| Compound | Symmetry | Functional | Enthalpy of mixing ΔH_mix from the I-4 end members Zn₅SeTe₄ and Hg₅SeTe₄ [meV atom⁻¹] |
|---|---|---|---|
| ordered Zn₀.₂Hg₀.₈Se₀.₂Te₀.₈ | P1 | DFT-PBEsol | 2.937 |